DFT results

With DFT (r2SCAN), we obtain for Mn1 Zn1 Zr2 (space group P4/mmm, no. 123) a width of the hyperbolic region of 0.00 eV and a mean ε2 over 800–2500 nm (interband only, no Drude term) of 32.
Calculations on Cu5 Ga3 (space group Cmmm, no. 65) with DFT (r2SCAN) yield a width of the hyperbolic region of 0.00 eV and a mean ε2 over 800–2500 nm (interband only, no Drude term) of 32.
With DFT (r2SCAN), we obtain for Al1 Pd1 Th1 (space group P-62m, no. 189) a width of the hyperbolic region of 0.00 eV and a mean ε2 over 800–2500 nm (interband only, no Drude term) of 41.
With DFT (r2SCAN), we obtain for Au3Ge2Sb2 (space group P-1) a width of the hyperbolic region of 0.00 eV and a mean ε2 over 800–2500 nm (interband only, no Drude term) of 82.
With DFT (r2SCAN), we obtain for Y2Pd3CuGa4 (space group P-4m2) a width of the hyperbolic region of 0.00 eV and a mean ε2 over 800–2500 nm (interband only, no Drude term) of 36.
Calculations on Ag1 Ga3 Sr1 (space group Cmcm, no. 63) with DFT (r2SCAN) yield a width of the hyperbolic region of 0.00 eV and a mean ε2 over 800–2500 nm (interband only, no Drude term) of 36.
With DFT (r2SCAN), we obtain for Au1 Pd3 (space group Imm2, no. 44) a width of the hyperbolic region of 0.00 eV and a mean ε2 over 800–2500 nm (interband only, no Drude term) of 40.
Calculations on Cu1 Th2 (space group I4/mcm, no. 140) with DFT (r2SCAN) yield a width of the hyperbolic region of 0.00 eV and a mean ε2 over 800–2500 nm (interband only, no Drude term) of 83.
With DFT (r2SCAN), we obtain for Mg3 Ni2 Sn3 (space group Cmcm, no. 63) a width of the hyperbolic region of 0.00 eV and a mean ε2 over 800–2500 nm (interband only, no Drude term) of 31.
With r2SCAN+rVV10, we obtain for Cu2 Mg1 Te3 (space group P2_1/m, no. 11) a width of the hyperbolic region of 2.14 eV and a mean ε2 over 800–2500 nm (interband only, no Drude term) of 4.6.
With DFT (r2SCAN), we obtain for C2 Sb1 Te1 Ti4 (space group P-6m2, no. 187) a width of the hyperbolic region of 0.00 eV and a mean ε2 over 800–2500 nm (interband only, no Drude term) of 37.
Calculations on Rh1 Ti2 V1 (space group P4/mmm, no. 123) with DFT (r2SCAN) yield a width of the hyperbolic region of 0.00 eV and a mean ε2 over 800–2500 nm (interband only, no Drude term) of 47.